Computed values

According to r²SCAN, CdMnTe2 (Cm) ((001) in-plane biaxial strain of +1%) has a net moment of 0.0 μB per atom.

At the PBEsol+SOC level, CrPt6Tl (P4/mmm) shows a net moment of 0.3 μB per atom.